Calculated properties

1. Ni-site Si at the (011) twin boundary in NiSi (MnP structure type), substituting for Ni 3.1 Å from the boundary plane, one antisite atom per 0.66 nm²: r2SCAN (remark: not checked against measurements) segregation energy from a substitutional site in bulk NiSi (negative if bound) -0.14 eV